Calculated properties

Q: What does r2SCAN+rVV10 give for TiSiTe (P4/nmm)?
A: The magnetic moment is 0.00 μB per atom.

Q: What does r2SCAN give for FeSi-type RuGe?
A: The formation energy is -0.26 eV per atom.

Q: What does r2SCAN give for BaLiP (P4/nmm, tetragonal)?
A: The density is 3.93 g/cm³, the energy above competing phases is -38 meV/atom and the cohesive energy is 3.44 eV/atom.

Q: What does r2SCAN+rVV10 give for AlTcSi (C2/m, monoclinic)?
A: The magnetic moment is 0.00 μB per atom.

Q: What does r2SCAN give for As8O13 (R3m, rhombohedral)?
A: The formation energy is -1.24 eV per atom.

Q: What does r2SCAN give for Pb7O7BBr3 (C2/c, monoclinic)?
A: The magnetic moment is 0.00 μB per atom.

Task: estimate the r2SCAN result for BN (P-6m2, hexagonal).
Answer: formation energy -1.38 eV per atom
When BN (hexagonal, P63/mmc) is measured, the formation enthalpy is -252.3 kJ/mol (300 K).

Task: estimate the r2SCAN+rVV10 result for AuNaTe (P63/mmc, hexagonal).
Answer: magnetic moment 0.00 μB per atom

Q: What does r2SCAN give for K2CuAs (Cmcm)?
A: The static dielectric constant is 10.5.

Q: What does r2SCAN+D4 give for ordered Hg0.5Cd0.5O (C2/m, monoclinic)?
A: The calculated band gap is 1.05 eV.

Task: estimate the r2SCAN, from the optical spectrum result for NaCl-type YSe.
Answer: plasma energy of the free electrons 6.46 eV

Task: estimate the PBEsol, from the optical spectrum result for Ru3YB2 (P6/mmm, hexagonal) (wavelength: 633, thickness: 10).
Answer: plasma energy of the free electrons 4.53 eV